Computed values

According to r2SCAN+rVV10, a Ti atom (in Br3Ti; bonded to 3 Br, and to 2 O of the surface) of reacted TiBr4 (split into Br3Ti (on Ir and O) and Br (on Ir)) on 0.25 ML O(fcc)/Ir(111)-(2×2) (areal coverage of 0.98 per square nanometer) (remark: other products may be lower) has a shortest bond length Ti-Br of 2.38 Å, a longest bond length Ti-Br of 2.77 Å, a shortest bond length Ti-O (to the surface) of 1.76 Å, a longest bond length Ti-O (to the surface) of 2.00 Å and a height above the adsorbate-free surface's top heavy atom of 1.3 Å.